Calculations on the recoil ejection of HfF5 from the surface of amorphous HfO2 after 5.0 per nm² O-to-2 F replacements on the bare surface (13.05 eV outward recoil normal to the surface applied to all of HfF5 including shared ligands, one trajectory, 1 Hf-F and 4 F-Hf bonds to the surface, Hf 1.87 Å below the highest atom, A = 1.19 nm², T = 0 K) with r²SCAN molecular dynamics (remark: a learned potential made the glass) yield a kinetic energy of HfF5 along the surface normal at t = 158.9 fs of 4.87 eV, a kinetic energy of HfF5 along the surface normal at t = 187.05 fs of 4.62 eV and a kinetic energy of HfF5 along the surface normal at t = 214.05 fs of 4.45 eV.